Boltzmann transport with scattering in proportion to the density of states (r²SCAN's bands fitted to HSE06's, with spin-orbit coupling) predicts that dimorphite (tetraarsenic trisulfide) (space group Pnma) (temperature: 600, bands: hse06, doping: 21) has an n-type Seebeck coefficient S (n = 10²¹ cm⁻³, T = 600 K, τ⁻¹ ∝ DOS) of -69 uV/K and a S (p-type, 10²¹ cm⁻³, 600 K, 1/τ ∝ DOS) of 178 uV/K.